DFT results

formula; symmetry; system; measured; method; remark; net moment [μB/atom]
Co6 Eu1 Si6; Immm; -; -; PBE+U; -; 0.50
Eu1 H2; P42/mnm; -; -; r²SCAN; -; 2.33
corundum-type V2O3; -; ferromagnetic order; -; PBE; -; 0.45
Mn1 Mo1 N1; I-4m2; -; -; r²SCAN; doubtful; 0.74
ZrTiBr3Cl3; P31m; +0.5% biaxial strain in the (0001) plane; -; PBE+D3(BJ); -; 0.04
Co7 Rh1; C2/m; uniaxial [001] strain of -1%; -; PBEsol; -; 1.53
Re2S3Te; P3m1; -; -; PBE+D3(BJ); -; 0.08
face-centered cubic Ni; -; under uniaxial strain of +1.6% in the [001] direction, other dimensions fixed; unstrained Ni (Fm-3m): saturation moment per atom 0.6 μB (bulk); PBE; -; 0.64